Simulation summary

Q: What does r2SCAN give for a Ga atom (bonded to 5 O; 3.91 Å from the defect) at an O vacancy holding one H (charge +1; as H on metal; the missing O was bonded to 3 In and 1 Zn; nearest metals Zn at 1.8 Å, In at 2.2 Å, In at 2.3 Å, In at 2.5 Å and Zn at 3.0 Å) in a-InGaZnO4 (remark: such values missed their lab check; a learned potential made the glass)?
A: The quadrupole coupling C_Q of ⁷¹Ga is 10.7 MHz and the field-gradient asymmetry η is 0.09.